r2SCAN run on alpha-aluminum(III) oxide, (C_O–V_O) defect complex, μ_tot(q = -1) = 1 μB, μ_tot(q = -2) = 0 μB, q = -1 in a metastable atomic configuration (remark: such energies were too low in their lab check) finished: classical (Franck-Condon) emission energy for radiative electron capture at charge -1 = 1.67 eV, vertical optical ionization energy, electron to the conduction band, initial charge state -2 = 4.30 eV, Eem for hole capture at q = -2 (vertical, if radiative) = 2.85 eV, vertical optical transition energy for hole ionization at q = -1 = 5.48 eV
HISS run on monoclinic ZrO2 (P21/c), Cl on O's site, on the O site with 3 Zr neighbours at a mean 2.09 Å, net spin 1 μB at charge 0 and 0 μB at charge -1 (remark: a lower electronic state was found; the host also self-traps holes; such values missed their lab check) finished: Eem for hole capture at q = -1 (vertical, if radiative) = 5.26 eV
DD-r²SCAN run on HfZrO4 (Pc), Rh on Hf's site, net spin 2 μB at charge +1 and 1 μB at charge 0 (remark: the host also self-traps holes; such values missed their lab check) finished: Eem for hole capture at q = 0 (vertical, if radiative) = 0.48 eV, vertical optical transition energy for hole ionization at q = +1 = 2.45 eV
r2SCAN run on monoclinic hafnium(IV) oxide, (V_Hf–H_i) defect complex, μ_tot(q = +1) = 0 μB, μ_tot(q = 0) = 1 μB, q = 0 in a metastable atomic configuration (remark: such energies were too low in their lab check) finished: classical (Franck-Condon) emission energy for radiative electron capture at charge +1 = 0.21 eV